First-principles data

planar-constrained hexagonal h-Al₀.₇₅Sc₀.₂₅N with 16.7% of the cations replaced by Ga, clamped to the wurtzite phase's (0001) plane at +2% biaxial strain, one quasi-random Al28Sc12Ga8N48 cell by HSE06 on r2SCAN+rVV10 geometries (remark: not checked against measurements) -> E_VBM − E_VBM(wurtzite film), aligned at the anions 1.08 eV, CBM relative to the wurtzite film's CBM (anion-aligned) -0.31 eV
amorphous oxide with a metal composition of In:Ga:Zn = 3:2:1, In atom (bonded to 5 O; 3.47 Å from the defect) at interstitial H (charge -1; as H on metal; nearest metals In at 1.9 Å, In at 1.9 Å, Zn at 2.7 Å, In at 3.2 Å and In at 3.3 Å) by HSE06 on r2SCAN geometries (remark: such values missed their lab check, which had only other elements; a learned potential made the glass; usually not the lowest form at this charge) -> C_Q (e²qQ/h) of ¹¹⁵In -332 MHz
orthorhombic Pca2_1 ZrO₂ doped with Si on 6.25% of the cation sites, with uncompensated vacancies on 1.56% of the O sites, stress-free, one quasi-random Zr30Si2O63 cell by LDA (remark: not checked against measurements) -> orientationally averaged static dielectric constant, clamped cell 24.9, orientationally averaged ε∞ 5.74, static dielectric constant along the long a axis at fixed strain 20.0, ε22(0), electronic plus ionic, at fixed strain 26.8, clamped static relative permittivity along the polar axis c 27.8
dissociation of adsorbed CH₃CHCHC into adsorbed CH₂CHCHC and H on Mo(110) by optB88-vdW//rev-vdW-DF2 (remark: not checked against measurements) -> reaction energy E_rxn, non-interacting separate adsorbates -0.52 eV
(100)-cut slab of θ-Al₂O₃ (C2/m) with 6 cationic layers and vacuum on both sides, indexed on a 11.8 × 2.9 × 5.6 Å cell, 2×1 cell, with 3 H2O taken up on each face per 33 Å² cell by LDA on r2SCAN+rVV10 geometries (remark: the same calculation in r2SCAN+rVV10 missed its lab check) -> surface energy per unit area (mean of both faces, relative to the crystal and free H2O at 0 K) -0.72 J m⁻², adsorption energy per H₂O relative to the bare film (negative if favorable) -1.104 eV
monoclinic P21/c ZrO₂ with uncompensated V_O on 4.69% of the O sites, stress-free, Zr32O61 cell by LDA (remark: not checked against measurements) -> energy difference from the polar Pca2_1 phase, E − E(Pca2_1) -28.0 meV per formula unit
gaseous Al(NCO)3⁺, doublet, cation of: tris(isocyanato)aluminium by ωB97X-D3(BJ) -> shortest centre–ligand Al–N bond distance 1.693 Å, longest Al(center)–N(ligand) distance 1.778 Å, minimum N-Al-N angle 92 degrees, largest N–Al–N bond angle 134 degrees
model SiOCH: methylated a-SiO₂, 2.8 Si-CH₃ nm⁻², 1.4 OH nm⁻², reaction O-H* + Si(nBu)(OH)3 → O-Si(nBu)(OH)2* + H2O (Si(nBu)(OH)3 = butyltrihydroxysilane), 1.45 nm² cell by r2SCAN+rVV10 (remark: one patch of a glass that a learned potential made; the slab may have a lower form) -> length of the Si-O bond created by the reaction, measured in the product 1.64 Å
Sc-substituted m-phase ZrO₂ (P21/c) with a Sc cation fraction of 18.8% and a compensating O-vacancy fraction of 4.69%, stress-free, one quasi-random Zr26Sc6O61 cell by r2SCAN+rVV10 -> ECN(Sc) 6.0, average bond distance of Sc to its bonded neighbors 2.121 Å, ECN(Zr) 6.5, average bond distance of Zr to its bonded neighbors 2.132 Å, ECN(O) 3.4, average bond distance of O to its bonded neighbors 2.131 Å
a 5-atom Ru cluster on TiN(111), with a full layer of O in the places of the next N, and H on one O in three by r2SCAN+rVV10 (remark: an idealized termination; this method missed its lab check; reactions weren't searched for, so a lower one may exist) -> energy difference E(surface bonds broken) − E(lowest intact form) -1.78 eV
CsCl-type CaTl (#221), r2SCAN structure by r2SCAN + Boltzmann transport with a constant relaxation time (remark: this method missed its lab check on Hall coefficients for a constant mean free path) -> ordinary low-field Hall coefficient RH at 295 K (negative for electrons) 0.367 ×10⁻¹⁰ m³/C
Ru_1 on clean GaN(10-10) by transition-state theory on rev-vdW-DF2 with r2SCAN+rVV10's prefactor (remark: the same calculation in r2SCAN+rVV10 missed its lab check on barriers) -> surface-diffusion hop rate per path, lowest-barrier direction, 25 °C 3.9e+07 s⁻¹, surface-diffusion hop rate per path, lowest-barrier direction, 100 °C 3.4e+08 s⁻¹, surface-diffusion hop rate per path, lowest-barrier direction, 250 °C 3.9e+09 s⁻¹, surface-diffusion hop rate per path, lowest-barrier direction, 400 °C 1.5e+10 s⁻¹
wurtzite AlN containing 25 at.% scandium relative to total cations, (0001) film at -3% biaxial strain, one quasi-random Al36Sc12N48 cell, single domain by LDA (remark: not checked against measurements) -> C11 358 GPa, C12 180 GPa, C13 143 GPa, C33 317 GPa, C44 81 GPa
KRh₂P₂ (#139), r2SCAN structure by LAK -> ρ₀λ product along a (constant mean free path approximation) 16.6 ×10⁻¹⁶ Ω m², ρ₀λ product along c (constant mean free path approximation) 359 ×10⁻¹⁶ Ω m², ρ×λ figure of merit (constant mean free path, from the isotropic average of the conductivity tensor) 24.3 ×10⁻¹⁶ Ω m²
hydrogen interstitial defect in amorphous In-Ga-Zn oxide of metal composition In:Ga:Zn = 2:2:1, 168-atom sample no. 6 by HISS (remark: a learned potential made the glass; not checked against measurements) -> depth of the (+1/-1) level below the conduction band edge with each charge state at its most stable site and only the hydride counted at -1 -0.34 eV, defect level +1/-1 below EC (positive = below the CBM), with each charge state at its minimum-energy site -0.22 eV
product complex of the gas-phase ligand exchange Rh(acac)(cod) + Zn(C2H5)2 → Rh(C2H5)(cod) + Zn(C2H5)(acac), singlet; acac: acetylacetonate, cod: 1,5-cyclooctadiene by PW6B95-D3(BJ)//ωB97X-D3(BJ) (remark: not checked against measurements) -> enthalpy relative to the separated reactants at 298 K -73.9 kJ mol⁻¹
low-density amorphous InGaZnO₄ (5.24 g/cm³), O atom (bonded to 2 In and 2 Zn; 3.94 Å from the defect) at an O vacancy (charge +2; the missing O was bonded to 1 In, 1 Ga and 1 Zn; nearest metals Ga at 2.1 Å, In at 2.4 Å, Zn at 2.4 Å, Zn at 2.8 Å and In at 3.2 Å) by r²SCAN (remark: such values missed their lab check; a learned potential made the glass; the sign means little, as η is near 1) -> electric quadrupole coupling constant C_Q of the O-17 nucleus -2.45 MHz, electric-field-gradient (EFG) asymmetry η 0.99
amorphous Ga-Zn oxide (Ga:Zn = 1:1), O atom (neighbours Ga at 1.82 Å (which has 4 O), Ga at 1.94 Å (3 O), Ga at 1.96 Å (5 O); 2.8 Å from the defect) at an O vacancy (charge 0; the missing O was bonded to 3 Ga; nearest metals Ga at 1.5 Å, Ga at 1.7 Å, Ga at 2.7 Å, Zn at 3.1 Å and Zn at 3.2 Å) by r²SCAN (remark: such values missed their lab check; a learned potential made the glass) -> electric quadrupole coupling constant C_Q of the O-17 nucleus 5.93 MHz, electric-field-gradient (EFG) asymmetry η 0.39
β-Si₃N₄(0001) surface terminated with 6.0 NH₂ and 6.0 NH per nm², band of the symmetric N-H stretch of weakly hydrogen-bonded NH2 bonded to Si (7 modes per cell) at the reacting site before the step N-H* + MoCl5 → N-MoCl4* + HCl, 1.5 nm² cell by r2SCAN+rVV10 -> d_avg of the bonds involved in the stretching mode 1.011 Å, longitudinal Cartesian force constant between the bonded atoms 41.8 eV/Å², HB length (H...N) 2.24 Å
H₃O⁺-assisted hydrolysis of Si(OH)₃–OSi(OH)₃ (a cluster mimicking SiO₂) at the Si–O bond in water, 3 further explicit waters, etchant at 1 mol/L, associative path by DLPNO-CCSD(T)/CBS//B3LYP-D4 plus ωB97M-V/SMD solvation (remark: this method missed its lab check; the change with temperature is unreliable; probably too high, as the hydronium must stay beside the bond) -> log10 of the reaction rate per bond in 1/s from the Eyring equation at 80 °C with 1 M etchant -2.9, log10 of the reaction rate per bond in 1/s from the Eyring equation at 160 °C with 1 M etchant -1.9
clean Cu(111) surface, reaction Ru(EtCp)2 → C14H17Ru* + H* (by C-H scission; Ru(EtCp)2 = bis(ethylcyclopentadienyl)ruthenium) at a full inhibitor layer of butylamine (bound by BuNH2 → C4H10N* + ½ H2; 6.1 per nm²), less one molecule per cell,, 1.48 nm² cell, gas at 10 Pa by transition-state theory on optB88-vdW//r2SCAN+rVV10 (remark: not checked against measurements; an unconfirmed saddle; with estimated vibrations) -> Arrhenius activation energy of the reaction from the adsorbed state at 250 °C 2.28 eV, log10 of the surface reaction rate constant relative to the adsorbed state, k in s⁻¹, T = 250 °C -8.1, log10 kr (reverse reaction, kr in s⁻¹) at 250 °C 10.0, log10 of the reactive sticking probability at 250 °C -17.6
diamond cubic Si (Fd-3m), Sc on Si's site, net spin 0 μB at charge +1 and 1 μB at charge 0, in a metastable form at charge 0 by DD-r2SCAN (remark: it has rearranged away from the named sites; from an extrapolated curve; such barriers missed their lab check, and real ones can be far lower) -> height of the crossing point above the initial-state minimum in the configuration coordinate diagram, hole capture at q = 0 0.23 eV
gas-phase ligand exchange Mo(N(CH3)2)4 + SiH2Cl2 → Mo(N(CH3)2)3Cl + SiH2ClN(CH3)2 by transition-state theory with Eckart tunneling on ωB97M-V//ωB97X-D3(BJ) (remark: not checked against measurements) -> log10 per-collision reaction probability (HPL, 100 °C) -9.4, log10 per-collision reaction probability (HPL, 200 °C) -8.7, log10 per-collision reaction probability (HPL, 300 °C) -8.2, log10 per-collision reaction probability (HPL, 400 °C) -7.8
gaseous TiEt by PBE0-D3(BJ) (remark: a ground state's spin is unsure) -> energy of the doublet relative to the quartet 42.9 kJ/mol